Simulation summary

[GGA-PBEsol] arsenopyrite-type rhodium diantimonide: crystal density = 8.85 g cm⁻³, electronic density of states at the Fermi level N(E_F) = 0.03 per eV per atom [measured: density 8.89 g/cm³ (arsenopyrite, 298 K)]